formula, symmetry, case, method, remark, EA [eV], lab value
Al2PSb, I-42d, "(110) surface plane, 8.2 Å thick film", BEEF-vdW, -, 4.36, -
Lu2O2Se, P63/mmc, "(11-20) surface plane, 5.6 Å thick film", DFT (r2SCAN), -, 2.81, -
HPbOI, Pnma, "(010) surface plane, 4.2 Å thick film", DFT (r2SCAN), -, 2.54, -
Rb5ClI4, Immm, "(100) surface plane, 10.0 Å thick film", WC, -, 1.23, -
TlCO2H, -, "(001) film, about 9 Å thick, with Se for the outermost O", optB88-vdW, -, 3.63, -
RbAlSbH, R3m, "(11-20) surface plane, 17.5 Å thick film", sX-LDA, -, 2.46, -
BaCaAs2, P-6m2, "(11-20) surface plane, 9.5 Å thick film", TASK, -, 1.76, -
Rb3Mn2Br7, I4/mmm, "(001) surface, 13.6 Å film", DFT (LDA), not the ground state, 3.38, -
GaAl2BP4, P3m1, "(11-20) surface plane, 7.4 Å thick film", DFT (r2SCAN), -, 3.84, -
CaCl2, P42/mnm, "(101) surface plane, 6.9 Å thick film", hybrid DFT (HSE06), -, 1.99, -
SrMn2F6, P-31m, "(10-11) surface plane, 10.5 Å thick film", r²SCAN+rVV10, -, 2.42, -
InGa2Al2P5, Cm, "(010) surface, 3.9 Å film", hybrid DFT (HSE06), -, 3.46, -
MgCdSSe, P3m1, "(11-20) surface plane, 4.2 Å thick film", DFT (LDA), -, 3.81, -
MnBiS2Br, C2/m, "(100) surface plane, 12.5 Å thick film", HISS, not the ground state, 3.76, -
HgZnS2, R3m, "(11-20) surface plane, 5.9 Å thick film", mBEEF, -, 4.34, -
MgCd4Se2Te3, Cm, "(010) surface plane, 6.7 Å thick film", DFT (PBEsol), -, 3.83, -
Li2ZrF6, P-31m, "(10-11) surface plane, 9.5 Å thick film", DFT (r2SCAN), -, 3.19, -
Hg2Zn2S3Te, P3m1, "(11-20) surface plane, 6.1 Å thick film", DFT (PBEsol), -, 4.10, -
AcHO2, P21/m, "(100) surface, 13.0 Å film", DFT (PBEsol), -, 1.53, -
HfNAt, -, "P substituting for N in a sheet, 1 in 8", hybrid DFT (HSE06), doubtful, 3.77, -
orthorhombic antiperovskite Ba3GeO, -, "(001) surface plane, 11.2 Å thick film", hybrid DFT (HSE06), -, 1.49, -
Pb2SeTe, Pmn21, "(110) surface plane, 12.6 Å thick film", DFT (PBEsol), -, 4.10, -
InBSb2, P3m1, "(11-20) surface plane, 8.1 Å thick film", hybrid DFT (HSE06), doubtful: this k-mesh is coarse for a metal, 4.09, -
BiInSb2Se6, Cm, "sheet, 1 ML", HSEsol, doubtful, 4.63, -
SrV2O6, C2/m, "(010) surface plane, 7.3 Å thick film", DFT (r2SCAN), -, 3.59, -
In2AlAs3, C2221, "(110) surface plane, 16.9 Å thick film", DFT (PBEsol), -, 3.85, -
Ca2PbSnO6, -, "(010) film, thickness ≈ 12 Å, indices referred to the ordered cell, Se substituted for the outermost O", rMS-RPBEl, -, 5.27, -
Cs2PbBrI3, Immm, "(010) surface, 9.3 Å film", DFT (PBEsol), -, 3.22, -
CuBiO2, C2/m, "(010) surface plane, 7.2 Å thick film", DFT (PBEsol), -, 3.21, -
Na2AgPO4, I-42m, "(100) surface plane, 12.1 Å thick film", hybrid DFT (HSE06), -, 3.49, -
In4AlP4Sb, Cm, "(11-20) surface plane, 6.3 Å thick film", r²SCAN+D3(BJ), -, 4.52, -
monoclinic ZrO2, P21/c, "(110) surface plane, 7.3 Å thick film", hybrid DFT (HSE06), -, 1.63, ZrO2 (phase not stated): electron affinity = 2.5 eV